Crystal & Symmetry & Functional & Remark & Net moment [μB per atom] \\
\hline
LaMnGeO$_5$ & Pbam, no. 55 & r²SCAN+U & - & 0.00 \\
Mg$_8$Ti$_4$O$_7$N$_5$ & C2/m, no. 12 & r2SCAN meta-GGA & - & 0.00 \\
MgMnF4 & P2/c & r²SCAN+U & the magnetic order is undecided & 0.83 \\
TlScTi7O16 & P1 & r²SCANh & - & 0.00 \\